Simulation summary

PET-OMat-S+D3(BJ) (machine-learned potential) predicts that Al at the Hg position (next to 2 Se and 2 Te) in Cd₃Hg₂Se₄Te in P1 (on 1 of 6 sublattice sites) has a substitutional energy of -1.0 eV. PBEsol predicts that a neutral Ta-on-Nb antisite in Ta₂NbSb in P4₂/mmc (supercell size: 32 atoms) has a DOS within ~0.4 eV of E_F of 0.564 states/eV per atom. r²SCAN+SOC gives Mg2Cd4Y3Ag3 in Imm2 a DOS within ~0.4 eV of E_F of 0.399 states/eV per atom. HSE06 predicts that a neutral Ta interstitial in Ba3Sc2TaO9 in P-3m1 (30-atom cell, from the pure elements) (remark: doubtful: it includes the strain energy of another functional's geometry) has a formation energy of -0.2 eV.